Calculated properties

tantalum vanadium oxide TaVO5 (P2_1/m, no. 11) / r2SCAN / theoretical minimum direct band gap 2.035 eV
3C-SiC (F-43m, no. 216) / HSE06@PBE / theoretical minimum direct band gap 5.791 eV; vs observed: smallest direct gap 6.0 eV (3C, 298 K)